Simulation summary

C₄H₆N₆O₃ [C2/c] was studied in rVV10, where its theoretical smallest direct gap equals 1.985 eV.
rock-salt RbF [Fm-3m] (+1% uniaxial strain along [001]) was studied in GGA-PBEsol, where its theoretical band gap equals 5.6 eV. Experiment gives unstrained RbF (NaCl structure, Fm-3m) a band gap of 10.35 eV.
Within r2SCAN meta-GGA, Fe₄Pt₄Ni intermetallic [I4/mmm] (at 16 GPa) is found to have a theoretical band gap of 0.0 eV.
Within DFT-LDA, ordered In₀.₅Ga₀.₅N [P3̄m1] (on the lattice of InAlN2) is found to have a hole mass (harmonic mean over directions) of 0.604 m_e.
the sodium potassium indium oxide NaKIn₂O₂ [Cm] was studied in HSE06 hybrid DFT, where its theoretical band gap equals 0.6 eV.
Ni2BiSbO8 [Immm] (on the lattice of Fe2BiSbO8) was studied in GGA-PBEsol (remark: doubtful), where its net magnetic moment equals 0.1 μB per atom.
Within TM, Ge2BiSbTe5 [P1] (remark: doubtful: it includes the strain energy of another functional's geometry) is found to have a formation energy of -0.1 eV per atom.
CoAg₂Cu intermetallic [P4/mmm] (on the lattice of CoPt2Cu) was studied in r2SCAN meta-GGA (remark: doubtful), where its mean Fermi velocity equals 5.193 10⁵ m/s.
Ta₂MnOs intermetallic [P4/mmm] was studied in PET-OMat-S (machine-learned potential), where its elastic constant C44 equals 87.33 GPa, its Poisson's ratio (Hill average) equals 0.348, its longitudinal speed of sound in a polycrystal equals 4.722 km/s, its transverse speed of sound in a polycrystal equals 2.279 km/s and its elastic Debye temperature equals 307.1 K.
Within HSE06+D3, C₂₈H₁₂F₄N₄O₂S₂ [P1̄] is found to have a theoretical smallest direct gap of 0.774 eV.
TaMnPd₆ intermetallic [P4/mmm] (at 15 GPa) was studied in r²SCAN-L, where its density of states within about 0.2 eV of the Fermi level equals 0.266 states/eV per atom, its spin polarisation near the Fermi level equals 29.64 % and its largest spin moment on one atom equals 3.999 μB.
Sr3SiS [Pm-3m] was studied in CAM-B3LYP, where its theoretical smallest direct gap equals 2.568 eV.
Within evGW@r²SCAN, ordered Si₀.₅Sn₀.₅ [P3̄m1] (+2% uniaxial strain along [11-20], other dimensions held) (remark: doubtful) is found to have a theoretical smallest direct gap of 0.626 eV.
Within OFR2, Sc₂OsPd intermetallic [P4/mmm] (remark: doubtful) is found to have a mean Fermi velocity of 5.054 10⁵ m/s.
Within PET-OMAD-S+D3(BJ) (machine-learned potential), Li5NI2 [Immm] (remark: without LO-TO splitting) is found to have a highest zone-center phonon frequency of 643 cm⁻¹.
the hafnium zirconium vanadium nitride HfZr₂VN₄ [Cm] was studied in N12, where its net magnetic moment equals 0.0 μB per atom.
Ti₆NbAl₅ intermetallic [Cmmm] was studied in r2SCAN meta-GGA, where its volume equals 16 Å³ per atom.
Bi₂OS₂ [P4/nmm] was studied in vdW-DF-C09, where its volume equals 22 Å³ per atom.
Within HSE06@PBE, SrBrCl [Cmmm] is found to have a theoretical smallest direct gap of 6.037 eV.
the barium strontium gallium hydride BaSrGa₂H₁₀ [Imm2] was studied in SevenNet-l3i5 (machine-learned potential), where its volume equals 13 Å³ per atom.
Sn₂TiS₂Te₂Se₂ [C2/m] (-1% biaxial strain in the (100) plane) was studied in rev-vdW-DF2, where its energy relative to the unstrained cell equals 1.083 meV/atom and its mean in-plane stress, positive in tension equals -0.614 GPa.
KLaHf2O6 [Fm-3m] was studied in r2SCAN meta-GGA, where its density equals 7.622 g/cm³, its mean distance to the nearest neighbour equals 2.218 Å, its lattice constant a equals 8.192 Å and its shortest distance from Hf to another atom equals 2.048 Å.
KInS [Cmcm] was studied in MVS, where its mean electron effective mass equals 0.20 electron masses.
Within GAM, Co₂NiSn intermetallic [P4/mmm] is found to have a volume of 13 Å³ per atom.